Calculated properties

monoclinic Ti4PtIn in C2/m was studied in DFT (r2SCAN), where its hyperbolic spectral bandwidth Δ(ħω) equals 0.00 eV and its mean ε2 over 800–2500 nm (interband only, no Drude term) equals 40.
tetragonal ScGa2Sn in P4/mmm was studied in DFT (r2SCAN), where its electric field gradient (EFG) V_zz at scandium nuclei equals -0.72 ×10²¹ V/m², its quadrupole asymmetry parameter for scandium equals 0.00, its magnitude of e²qQ/h at the Sc site equals 3.85 MHz, its position of the highest-frequency peak in the scandium NQR spectrum equals 0.825 MHz, its electric field gradient (EFG) V_zz at gallium nuclei equals 6.10 ×10²¹ V/m² and its quadrupole asymmetry parameter for gallium equals 0.20.